First-principles data

Q: What does HSE12s give for a (010)-oriented surface of CaNi$_2$In$_2$ (space group C2/m) (slab thickness = 7.9 Å)?
A: The calculated band gap is 0.00 eV.

Task: estimate the r²SCAN result for U$_2$Pt$_2$In (space group P4/mbm) (remark: not the ground state; doubtful: it includes the strain energy of another functional's geometry).
Answer: formation energy -0.77 eV/atom

Task: estimate the PBEsol result for a (100)-oriented surface of TiIr$_2$ (space group Cmmm) (slab thickness = 7.7 Å).
Answer: work function 4.83 eV

Task: estimate the PBEsol result for AuCu$_4$ (space group I4/mmm).
Answer: volume 12.6 Å³/atom